Simulation summary

reaction Ru(cyclo[CH2CHCHCHCHCH])(CO)3* → Ru(CO)3* + cyclo[CH2CHCHCHCHCH]* on Ru/Si-terminated CsCl-type RuSi(110) | rev-vdW-DF2 (remark: this method missed its lab check; only an estimate, as no saddle converged) | activation barrier from the adsorbed reactant: 0.44 eV
the reaction SiClF2* → SiClF* + F* on Si-terminated hexagonal MoSi2(10-11) | optB88-vdW//rev-vdW-DF2 (remark: the same calculation in rev-vdW-DF2 missed its lab check) | activation barrier from the adsorbed reactant: 0.08 eV